gaseous HfCp(NMe2), name: (cyclopentadienyl)(dimethylamido)hafnium | ωB97M-V//ωB97X-D3(BJ) (remark: not checked against measurements; spin-contaminated) | vertical IE 6.13 eV | AIE (cation rearranges) 5.54 eV | vertical EA 0.21 eV | electron affinity (adiabatic) 0.27 eV | VDE (anion) 0.29 eV
a-Y<sub>2</sub>O<sub>3</sub>, one H2O molecule, site of lowest insertion energy in one supercell, nearest atom of the unperturbed glass 2.11 Å from its center, tightest contact H–O 1.58 Å | r2SCAN+rVV10 (remark: not checked against measurements; a learned potential made the glass; bonds of the glass change; for the intact gas, which may also react with the glass) | E<sub>sol</sub> (vs. free gas, < 0 if bound) -0.63 eV | zero-point vibrational energy (ZPVE) correction to the solution energy 0.10 eV
amorphous InGaZnO<sub>4</sub>, O atom (bonded to 3 In and 1 Ga; 3.75 Å from the defect) at interstitial H (charge -1; as a hydroxyl; nearest metals Zn at 2.4 Å, Ga at 2.4 Å, Zn at 2.7 Å, In at 3.1 Å and In at 3.3 Å) | r²SCAN (remark: such values missed their lab check; a learned potential made the glass; metals trap two of the electrons, and in HSE06 such forms are almost never as stable as charge +1; includes a lasting rearrangement of the glass) | ¹⁷O quadrupolar coupling constant C_Q 4.33 MHz | asymmetry parameter η of the electric field gradient tensor 0.57
the Si adatom on Ru/Si-terminated CsCl-type RuSi(211), ideal cut | PBEsol + transition-state theory with r2SCAN vibrations (remark: the same calculation in r2SCAN missed its lab check on pure metals' adatoms; this ideal face wouldn't be stable in equilibrium) | log10 of the in-plane defect diffusivity perpendicular to [01-1] in cm²/s at 300 °C -11.8
layered hexagonal (held flat) Al0.75Sc0.25N with Zr on 18.8% of the cation sites and compensating vacancies on 6.25% of the cation sites, stress-free, one quasi-random Al24Sc12Zr9N48 cell | r2SCAN+rVV10 | ECN(Al) 4.1 | average first-shell bond length of Al 1.957 Å | ECN(Zr) 4.7 | average first-shell bond length of Zr 2.108 Å | ECN(Sc) 4.7 | average first-shell bond length of Sc 2.118 Å
atomic O adsorbed on Rh(111) precovered with 10.2 O per nm², 1.57 nm² cell | rev-vdW-DF2 | shortest interfacial O–Rh bond, adsorbate O to surface Rh 1.98 Å
CoSi<sub>2</sub>(111) terminating in a Si-Co-Si sandwich layer, without adsorbates, inhibitor layer of butanethiol (bound by BuSH → C4H9S* + H*), 1.10 nm² supercell | optB88-vdW//r2SCAN+rVV10 (remark: r2SCAN+rVV10 missed its lab check on layers' densities and losses) | θ<sub>sat</sub>, until sites run out or further molecules gain over 1.1 eV less than the first 4.6 molecules per nm²
reaction Ru(dmbd)(CO)3* → Ru(CO)3* + dmbd* on Ru(0001), dmbd: 2,3-dimethylbutadiene | harmonic transition-state theory on rev-vdW-DF2 (remark: this method missed its lab check on barriers; the path may rise further; only an estimate, as no saddle converged) | log10(k<sub>rev</sub>/s⁻¹) at 300 °C, per site at unit coverages -3.1 | log10 of the reaction probability per incident gas molecule at 300 °C 0.0
a-In–Ga–Zn–O with cation ratio In:Ga:Zn = 1:1:2, Zn atom (bonded to 4 O; 3.63 Å from the defect) at interstitial H (charge -1; as a hydroxyl; nearest metals Ga at 2.5 Å, Zn at 2.8 Å, In at 2.9 Å, Ga at 3.0 Å and Zn at 3.3 Å) | LAK on r2SCAN geometries (remark: such values missed their lab check; a learned potential made the glass; metals trap two of the electrons, and in HSE06 such forms are almost never as stable as charge +1; includes a lasting rearrangement of the glass) | ⁶⁷Zn quadrupolar coupling constant C_Q 27.0 MHz
TaP [I4<sub>1</sub>md], freestanding 1.14-nm-thick (001)-oriented thin film, thickness: 8 atomic layers, surfaces: nonequivalent, top termination: Ta | r²SCAN (remark: magnetic here, unlike the bulk, perhaps spuriously) | relaxed d_1,2 (top layer = 1) 0.761 Å | relaxed d_2,3 (top layer = 1) 1.933 Å | relaxed d_3,4 (top layer = 1) 0.965 Å
normal C-C bond near the interface between SiO<sub>2</sub> and the polar faces of 4H-SiC (model 4), 1.1 Å into the 4H-SiC from interface 1, the Si face, (0001), of 4H-SiC against SiO2, total charge 0, reaction: C-C + H2 → C-H + H-C | HSE06 + transition-state theory with a kT/h prefactor (remark: one path at one site in one model; not checked against measurements) | order of magnitude, log10(k/s⁻¹), of the forward rate with zero-point vibrational energy correction at 125 °C -30.6 | order of magnitude, log10(k/s⁻¹), of the forward rate with zero-point vibrational energy correction at 400 °C -12.6 | decadic logarithm of the ZPVE-corrected rate constant of the reverse reaction in s⁻¹ at 125 °C -31.7 | decadic logarithm of the ZPVE-corrected rate constant of the reverse reaction in s⁻¹ at 400 °C -13.2
amorphous In-Zn oxide (In:Zn = 2:1), O atom (bonded to 4 In; 3.02 Å from the defect) at an O vacancy holding two H (charge 0; as two H on metals; the missing O was bonded to 2 In and 2 Zn; nearest metals In at 2.1 Å, Zn at 2.2 Å, Zn at 2.3 Å, In at 2.3 Å and Zn at 3.3 Å) | HSE06 on r2SCAN geometries (remark: such values missed their lab check; a learned potential made the glass) | ¹⁷O quadrupolar coupling constant C_Q -2.38 MHz
zinc- and silicon-codoped wurtzite AlN, with 25% and 25% of cation sites occupied, respectively, σ = 0, single SQS configuration, Al<sub>24</sub>Zn<sub>12</sub>Si<sub>12</sub>N<sub>48</sub> | r2SCAN+rVV10 (remark: this method missed its lab check) | ion-clamped dielectric constant perpendicular to c 4.61 | high-frequency dielectric constant parallel to the c axis 4.78
Mo<sub>3</sub>Si [Pm-3n], boron-on-silicon substitution | r²SCAN (remark: not checked against measurements) | formation energy above that of the most favorable B site, at the Mo-rich extreme where the formation energy of a native defect falls to zero 0.00 eV | formation energy above that of the most favorable B site, at the Si-rich extreme where the formation energy of a native defect falls to zero 0.95 eV | relative formation energy of B (most stable site = 0) at chemical potentials midway between the two limits 0.00 eV
isolated slab with 6 metal-atom layers built from bulk P42/nmc HfO<sub>2</sub> in the (101) orientation, indexed on a 3.6 × 3.6 × 5.2 Å cell, bare, doped with 1 Ti for Hf per 45 Å² cell, dopants in the second cation layer | r2SCAN+rVV10 (remark: not checked against measurements; the doped film is only metastable) | solution energy relative to rutile TiO<sub>2</sub> and monoclinic HfO<sub>2</sub> 0.126 eV per Ti | change in the vacuum level difference across the slab relative to the undoped slab (surface closer to the dopants minus surface farther away) 0.01 eV
bare Cu(100), tetrakis(ethylmethylamido)hafnium adsorbed, 1.01 nm² cell, gas at 10 Pa | transition-state theory on optB88-vdW//r2SCAN+rVV10 (remark: not checked against measurements; crowded by its periodic images) | log10 of the equilibrium fractional coverage of the molecular (non-dissociated) precursor state at 250 °C, ignoring its reactions -1.8